formula, space group, system, theory, specific surface energy [J/m²]
Mg8Cd15Zn8PtO32, C2/m, (110) surface, r2SCAN, 0.8
(112) Ti4CuGa7Al4 surface, "Immm, orthorhombic", -, r2SCAN, 1.4
(100) V2Re surface, "P42/mnm, tetragonal", -, r2SCAN, 3.0
LaAgTi2O6, R32, (01-18) surface, r2SCAN, 1.1
(110) Ni2CrTh4N7 surface, "Immm, orthorhombic", -, r2SCAN+rVV10, 1.7
(001) RbPtGa6 surface, "P4/mmm, tetragonal", -, r2SCAN, 0.7
(110) TiGeSi surface, "Fdd2, orthorhombic", -, r2SCAN, 1.7
(201) Nb4WReB4 surface, "P4/m, tetragonal", -, r2SCAN, 3.2